Calculations on ZrTiSi2 [Pmn21] with MACE-MPA-0 (machine-learned potential) yield a shear modulus (Hill average) of 94.44 GPa and a Young's modulus (Hill average) of 233.2 GPa. Calculations on the (0001) surface plane of 4H-Ge (6.7 Å layer with hydrogen surface passivation) with PET-OMAD-S (machine-learned potential) yield a surface energy relative to the bulk and H2 molecules of 0.268 J/m². With PBEsol, we obtain for a thin film exposing the (001) face of FeNi (approximately 8 Å thick, {311} in cubic notation, with manganese replacing the outermost iron) a mean distance to the nearest neighbour of 2.411 Å, a height between the outermost atoms of 7.281 Å and a distance from a replaced site to the nearest atom of the rest of the film of 2.424 Å. Calculations on tetragonal Li2NbO6Ta [I4mm] with PBEsol yield a highest zone-centre vibration of the computed cell of 956.5 cm⁻¹. With PBE, we obtain for the (100) surface of NbW3C4 [Imm2] (5.9 Å film) a work function of 4.3 eV. With PET-OMat-S+D3(BJ) (machine-learned potential), we obtain for GaSb an energy of formation of -0.1 eV per atom. As measured, it has a formation enthalpy of -44 kJ/mol (zincblende, 298 K). With PBE, we obtain for cubic AgCuSc2 [Fm-3m] a bulk modulus of 86 GPa. With PBEsol, we obtain for cubic CrO4Re [P-43m] a longitudinal speed of sound in a polycrystal of 4.080 km/s, a transverse speed of sound in a polycrystal of 1.518 km/s and an elastic Debye temperature of 215.8 K. With PBEsol, we obtain for the (10-10) surface plane of trigonal As6Ga5In [P31m] (d_slab = 6.1 Å) a mean distance to the nearest neighbour of 2.446 Å, a distance between the film's outermost nuclei of 4.745 Å and a shortest distance between two atoms of 2.403 Å. With PBE, we obtain for Mg2CdZn3O6 [C2] a hole mass (harmonic mean over directions) of 0.660 m_e and an energy of mixing from MgZnO2 and CdZnO2 in the P-4m2 structure of 3.370 meV/atom. With HSE06@PBE, we obtain for a free-standing 2D crystal of monoclinic HfSSe [C2/m] (layer count 3) an electron affinity of 4.9 eV. Calculations on monoclinic Ge3Si8Sn [Cm] with PBE yield an energy of formation of 0.1 eV per atom.